Simulation summary

At the DFT (PBEsol) level, polar o-phase HfO₂ with Ce replacing 12.5% of the cations plane by plane, in adjacent cation planes normal to its a axis (stress-free, Hf28Ce4O64 cell) (remark: not checked against measurements) shows a bulk modulus K (VRH) of 208 GPa and a Hill-averaged shear modulus of 103 GPa. At the r2SCAN meta-GGA level, polar orthorhombic (Pca21) Hf0.5Zr0.5O2 with Fe on 18.8% of the cation sites and compensating vacancies on 4.69% of the O sites (stress-free, one quasi-random Hf13Zr13Fe6O61 cell) (remark: not checked against measurements; an electronic state is unsure) shows a bulk modulus K (VRH) of 187 GPa and a Hill-averaged shear modulus of 86 GPa. At the r2SCAN+rVV10 level, polar o-HfO₂ co-doped on the cation sublattice with Ca (3.12%) and Nb (6.25%) (stress-free, one quasi-random Hf29Nb2CaO64 cell) (remark: not checked against measurements) shows a bulk modulus K (VRH) of 221 GPa and a Hill-averaged shear modulus of 117 GPa. At the r2SCAN meta-GGA level, charge-compensated Al/Gd co-doped polar orthorhombic ZrO₂ (Pca2_1) with Al on 3.12% and Gd on 3.12% of cation sites and vacancies on 1.56% of O sites (stress-free, one quasi-random Zr30AlGdO63 cell) (remark: not checked against measurements) shows a bulk modulus K (VRH) of 192 GPa and a Hill-averaged shear modulus of 93 GPa. At the r2SCAN+rVV10 level, Sr-doped tetragonal (P42/nmc) HfO₂ with Sr on 3.12% of cation sites and compensating vacancies on 1.56% of O sites (stress-free, one quasi-random Hf31SrO63 cell) (remark: not checked against measurements; the tetragonal cell is distorted, and is tetragonal only on average; the atoms moved further after the cell was relaxed, which leaves some stress) shows a bulk modulus K (VRH) of 206 GPa and a Hill-averaged shear modulus of 72 GPa. According to r2SCAN+rVV10, polar o-ZrO₂ co-doped on the cation sublattice with Y (6.25%) and Ta (6.25%) (stress-free, one quasi-random Zr28Y2Ta2O64 cell) (remark: not checked against measurements) has a bulk modulus K (VRH) of 207 GPa and a Hill-averaged shear modulus of 107 GPa. At the DFT (PBEsol) level, polar o-HfO₂ co-doped on the cation sublattice with Al (6.25%) and Ta (6.25%) (stress-free, one quasi-random Hf28Al2Ta2O64 cell) (remark: not checked against measurements) shows a bulk modulus K (VRH) of 202 GPa and a Hill-averaged shear modulus of 105 GPa. At the DFT (PBEsol) level, charge-compensated La/Ce co-doped polar orthorhombic ZrO₂ (Pca2_1) with La on 6.25% and Ce on 3.12% of cation sites and vacancies on 1.56% of O sites (stress-free, one quasi-random Zr29La2CeO63 cell) (remark: not checked against measurements) shows a bulk modulus K (VRH) of 195 GPa and a Hill-averaged shear modulus of 89 GPa. According to r2SCAN+rVV10, charge-compensated Ga/Sc co-doped polar orthorhombic ZrO₂ (Pca2_1) with Ga on 6.25% and Sc on 6.25% of cation sites and vacancies on 3.12% of O sites (stress-free, one quasi-random Zr28Ga2Sc2O62 cell) (remark: not checked against measurements; the polar phase is strongly distorted; uncertain, as one strain is very soft) has a bulk modulus K (VRH) of 190 GPa and a Hill-averaged shear modulus of 82 GPa. At the r2SCAN meta-GGA level, polar orthorhombic (Pca21) HfO₂ with Cd on 9.38% of the cation sites and compensating vacancies on 4.69% of the O sites (stress-free, one quasi-random Hf29Cd3O61 cell) (remark: not checked against measurements) shows a bulk modulus K (VRH) of 204 GPa and a Hill-averaged shear modulus of 85 GPa. At the r2SCAN+rVV10 level, Cd-doped tetragonal (P42/nmc) Hf₀.₅Zr₀.₅O₂ with Cd on 6.25% of cation sites and compensating vacancies on 3.12% of O sites (stress-free, one quasi-random Hf15Zr15Cd2O62 cell) (remark: not checked against measurements; the tetragonal cell is distorted, and is tetragonal only on average) shows a bulk modulus K (VRH) of 214 GPa and a Hill-averaged shear modulus of 86 GPa. At the HSE06 hybrid DFT level, polar orthorhombic (Pca21) Hf0.75Zr0.25O2 with Al on 12.5% of the cation sites and compensating vacancies on 3.12% of the O sites (stress-free, one quasi-random Hf21Zr7Al4O62 cell) (remark: not checked against measurements; uncertain, as one strain is very soft) shows a bulk modulus K (VRH) of 149 GPa and a Hill-averaged shear modulus of 68 GPa. At the r2SCAN+rVV10 level, m-HfO₂ (P21/c) with 75 cat.% Zr filling consecutive cation layers one by one along the polar phase's a axis (stress-free, Zr24Hf8O64 cell) (remark: not checked against measurements) shows a bulk modulus K (VRH) of 174 GPa and a Hill-averaged shear modulus of 96 GPa. According to r2SCAN meta-GGA, polar orthorhombic (Pca21) Hf0.5Zr0.5O2 with Lu on 18.8% of the cation sites and compensating vacancies on 4.69% of the O sites (stress-free, one quasi-random Hf13Zr13Lu6O61 cell) (remark: not checked against measurements; the polar phase is strongly distorted) has a bulk modulus K (VRH) of 207 GPa and a Hill-averaged shear modulus of 89 GPa. At the DFT (PBEsol) level, charge-compensated La/Ga co-doped polar orthorhombic Hf₀.₅Zr₀.₅O₂ (Pca2_1) with La on 3.12% and Ga on 3.12% of cation sites and vacancies on 1.56% of O sites (stress-free, one quasi-random Hf15Zr15LaGaO63 cell) (remark: not checked against measurements) shows a bulk modulus K (VRH) of 192 GPa and a Hill-averaged shear modulus of 99 GPa. At the r2SCAN+rVV10 level, polar orthorhombic (Pca21) ZrO₂ with Cd on 9.38% of the cation sites and compensating vacancies on 4.69% of the O sites (stress-free, one quasi-random Zr29Cd3O61 cell) (remark: not checked against measurements; the polar phase is strongly distorted) shows a bulk modulus K (VRH) of 193 GPa and a Hill-averaged shear modulus of 75 GPa. According to HSE06 hybrid DFT, polar orthorhombic (Pca21) Hf0.5Zr0.5O2 with Eu on 6.25% of the cation sites and compensating vacancies on 1.56% of the O sites (stress-free, one quasi-random Hf15Zr15Eu2O63 cell) (remark: not checked against measurements) has a bulk modulus K (VRH) of 204 GPa and a Hill-averaged shear modulus of 103 GPa. According to r2SCAN+rVV10, gadolinium-doped Hf₀.₅Zr₀.₅O₂, monoclinic P21/c polymorph, 12.5% cation-site substitution, 3.12% of O sites vacant as compensation (stress-free, one quasi-random Hf14Zr14Gd4O62 cell) (remark: not checked against measurements) has a bulk modulus K (VRH) of 182 GPa and a Hill-averaged shear modulus of 88 GPa. At the r2SCAN meta-GGA level, charge-compensated La/Ge co-doped polar orthorhombic Hf₀.₅Zr₀.₅O₂ (Pca2_1) with La on 12.5% and Ge on 6.25% of cation sites and vacancies on 3.12% of O sites (stress-free, one quasi-random Hf13Zr13La4Ge2O62 cell) (remark: not checked against measurements) shows a bulk modulus K (VRH) of 177 GPa and a Hill-averaged shear modulus of 71 GPa. At the DFT-LDA level, polar o-HfO₂ co-doped on the cation sublattice with Gd (12.5%) and Ta (12.5%) (stress-free, one quasi-random Hf24Gd4Ta4O64 cell) (remark: not checked against measurements) shows a bulk modulus K (VRH) of 222 GPa and a Hill-averaged shear modulus of 110 GPa. At the r2SCAN+rVV10 level, monoclinic (P21/c) HfO2 with Cr on 18.8% of the cation sites and compensating vacancies on 4.69% of the O sites (stress-free, one quasi-random Hf26Cr6O61 cell) (remark: not checked against measurements) shows a bulk modulus K (VRH) of 188 GPa and a Hill-averaged shear modulus of 90 GPa. At the HSE06 hybrid DFT level, polar o-ZrO₂ co-doped on the cation sublattice with Y (3.12%) and Ta (3.12%) (stress-free, one quasi-random Zr30YTaO64 cell) (remark: not checked against measurements) shows a bulk modulus K (VRH) of 204 GPa and a Hill-averaged shear modulus of 107 GPa. At the r2SCAN+rVV10 level, strontium-doped Hf₀.₇₅Zr₀.₂₅O₂, monoclinic P21/c polymorph, 6.25% cation-site substitution, 3.12% of O sites vacant as compensation (stress-free, one quasi-random Hf23Zr7Sr2O62 cell) (remark: not checked against measurements) shows a bulk modulus K (VRH) of 166 GPa and a Hill-averaged shear modulus of 92 GPa. According to HSE06 hybrid DFT, polar orthorhombic (Pca21) HfO₂ with Pr on 6.25% of the cation sites and compensating vacancies on 1.56% of the O sites (stress-free, one quasi-random Hf30Pr2O63 cell) (remark: not checked against measurements) has a bulk modulus K (VRH) of 202 GPa and a Hill-averaged shear modulus of 105 GPa. According to DFT (PBEsol), polar o-phase ZrO₂ with Si on 6.25% of cation sites, the dopants occupying neighbouring cation planes one after another, perpendicular to the Pca2_1 c axis (stress-free, Zr30Si2O64 cell) (remark: not checked against measurements) has a bulk modulus K (VRH) of 176 GPa and a Hill-averaged shear modulus of 81 GPa. At the HSE06 hybrid DFT level, polar orthorhombic (Pca21) Hf₀.₅Zr₀.₅O₂ with Fe on 12.5% of the cation sites and compensating vacancies on 3.12% of the O sites (stress-free, one quasi-random Hf14Zr14Fe4O62 cell) (remark: not checked against measurements) shows a bulk modulus K (VRH) of 180 GPa and a Hill-averaged shear modulus of 84 GPa. At the r2SCAN+rVV10 level, tetragonal (P42/nmc) Hf0.5Zr0.5O2 with Sr on 6.25% of the cation sites and compensating vacancies on 3.12% of the O sites (stress-free, one quasi-random Hf15Zr15Sr2O62 cell) (remark: not checked against measurements; the tetragonal cell is distorted, and is tetragonal only on average) shows a bulk modulus K (VRH) of 210 GPa and a Hill-averaged shear modulus of 83 GPa. According to r2SCAN+rVV10, tetragonal (P42/nmc) HfO2 with W on 12.5% of the cation sites and compensating vacancies on 6.25% of the cation sites (stress-free, one quasi-random Hf26W4O64 cell) (remark: not checked against measurements; the tetragonal cell is distorted, and is tetragonal only on average) has a bulk modulus K (VRH) of 199 GPa and a Hill-averaged shear modulus of 75 GPa. According to r2SCAN+rVV10, polar orthorhombic (Pca21) Hf0.5Zr0.5O2 with Al on 3.12% of the cation sites, Ga on 3.12% of the cation sites and compensating vacancies on 1.56% of the O sites (stress-free, one quasi-random Hf15Zr15AlGaO63 cell) (remark: not checked against measurements) has a bulk modulus K (VRH) of 201 GPa and a Hill-averaged shear modulus of 91 GPa. At the r2SCAN+rVV10 level, Sn-doped t-HfO₂ (P42/nmc, 12.5% Sn on cation sites) (stress-free, one quasi-random Hf28Sn4O64 cell) (remark: not checked against measurements; the tetragonal cell is distorted, and is tetragonal only on average) shows a bulk modulus K (VRH) of 190 GPa and a Hill-averaged shear modulus of 62 GPa. According to HSE06 hybrid DFT, polar orthorhombic (Pca21) HfO2 with Sn on 6.25% of the cation sites (stress-free, one quasi-random Hf30Sn2O64 cell) (remark: not checked against measurements) has a bulk modulus K (VRH) of 192 GPa and a Hill-averaged shear modulus of 113 GPa. At the HSE06 hybrid DFT level, polar Pca2₁ ZrO₂ with cation-site Al and anion-site F fractions of 6.25% and 3.12% respectively (stress-free, one quasi-random Zr30Al2O62F2 cell) (remark: not checked against measurements) shows a bulk modulus K (VRH) of 189 GPa and a Hill-averaged shear modulus of 93 GPa.